AuCl (I41/amd) by TASK -> theoretical largest E_g near the Fermi energy 3.160 eV, theoretical energy of the lowest unoccupied state relative to the highest occupied state 3.160 eV
NbNi₂ (P6₃/mmc) by HSE -> density of electronic states g(E) within roughly 0.4 eV on either side of the Fermi level 0.979 states/eV per atom